DFT results

* alpha-quartz silicon(IV) oxide, Au replacing Si, charge +1, spin 1, about C1 symmetry, nucleus: O with 2 Si at 1.60 to 1.63 Å, 4.17 Å from the atom with the most spin: r²SCAN on HSE06 geometries ¹⁷O NQCC -4.44 MHz, Voronoi spin population of the atom 0.055 electrons
* m-hafnium(IV) oxide, defect pair of interstitial O and Si replacing Hf, charge +1, spin 1/2, about C1 symmetry, nucleus: O with 1 O at 1.32 Å, 1 Si at 1.83 Å and 1 Hf at 2.68 Å, part of the defect and with the most spin: DD-PBE0 on HSE06 geometries (remark: the sign means little, as η is near 1) ¹⁷O NQCC 12.1 MHz
* hafnium zirconate (HfZrO4) (#7), F replacing O, polar orthorhombic phase, Hf and Zr in alternate (001) planes, charge 0, spin 1/2, on the O site with 1 Hf and 2 Zr at a mean 2.11 Å, about C1 symmetry, nucleus: O with 2 Zr at 2.01 to 2.21 Å and 1 Hf at 2.09 Å, 2.21 Å from the atom with the most spin: r²SCAN on HSE06 geometries ¹⁷O NQCC 1.44 MHz, Voronoi spin population of the atom 0.052 electrons